Simulation summary

## Ge2CO2 in I-4m2, #119, biaxially strained by -2% in the (001) plane
PBE+D3 results
energy difference ΔE with respect to the unstrained lattice: 8.957 meV atom⁻¹
avg. in-plane stress (+ = tension): -5.830 GPa

## TiW2NbO8 in P2/m, #10, biaxially strained by +1% in the (010) plane
PBEsol results
cell volume per atom: 11 Å³/atom

## PbZnTe2 in R-3m
rSCAN results
electronic DOS in a window of about ±0.2 eV centered on the Fermi energy: 0.115 states/eV per atom

## Ga6P3As2Sb in Cm, #8, biaxially strained by +2% in the (010) plane
GFN1-xTB (tight binding) results
cell volume per atom: 25 Å³/atom

## Ge3Si2C in P3m1
MACE-MPA-0 (machine-learned potential) results
lowest optical-branch frequency at the BZ center (negative for an imaginary mode): 72.91 1/cm

## Hf3S5Se in P3m1, #156
PBE+D3(BJ) results
remark: doubtful
lattice parameter c: 17.47 Å

## titanium arsenide (TiAs) in P63/mmc, #194, uniaxial strain ε = -1.5% along [1-100]
LDA results
cell volume per atom: 16 Å³/atom

## WSO6 in P4/mmm, #123
PET-OMat-S (machine-learned potential) results
cell volume per atom: 13 Å³/atom

## B2 NiMn in Pm-3m, #221, biaxially strained by +2% in the (001) plane
PBEsol results
electronic DOS in a window of about ±0.2 eV centered on the Fermi energy: 0.687 states/eV per atom
mean Fermi speed: 3.798 10⁵ m/s
spin polarisation near the Fermi level: -56.02 %
maximum site-projected spin moment: 3.362 Bohr magnetons
avg. in-plane stress (+ = tension): 2.699 GPa

## W3S5Se in Cm, #8, +3% biaxial (001) strain at constant perpendicular cell length
LDA results
computed VBM–CBM gap: 0.6 eV

## Pb3ZrTi2O9 in P4/mmm, #123
HSEsol results
computed VBM–CBM gap: 2.9 eV

## Pt6GaSb in P4/mmm
PET-OMAD-S (machine-learned potential) results
lowest optical-branch frequency at the BZ center (negative for an imaginary mode): 58.48 1/cm